Compound; System; Method; Remark; Free-hole-to-acceptor ratio p/NA
P-4m2 InAlP2 doped with 1.4×10²¹ cm⁻³ Zn (12.5% of the In sites); ordered alloy, neutral dopants in a periodic supercell, undoped r2SCAN lattice parameters, without SOC; LAK on r²SCAN geometries; not checked against measurements; 1
GaSb (F-43m) with Be on 1.56% of the Ga sites (2.7×10²⁰ cm⁻³); periodic array of neutral dopants, at the undoped r2SCAN+rVV10 lattice, no spin-orbit coupling; LAK on r²SCAN geometries; not checked against measurements; 1
Sb-substituted 2H-WS2 (P63/mmc, 2.08% of S replaced, N_Sb = 7.7×10²⁰ cm⁻³); ordered uncharged dopants in a bulk layered crystal, r2SCAN+rVV10-optimized lattice of the undoped material, spin-orbit effects ignored; TASK on r²SCAN+rVV10 geometries; not checked against measurements; 1
AlP (F-43m) with Zn replacing 1.56% of the Al atoms (3.8×10²⁰ cm⁻³); periodic neutral impurities, r2SCAN lattice of the undoped host, spin-orbit coupling neglected; TASK on r²SCAN geometries; not checked against measurements; 1